Computed values

| formula | symmetry | case | functional | remark | substitution energy [eV] |
|---|---|---|---|---|---|
| H2 I1 Li1 Se1 | #51 | Sb-for-Se substitution (Sb_Se), 1/8 substitution | HSE | doubtful: it includes the strain energy of another functional's geometry | 1.96 |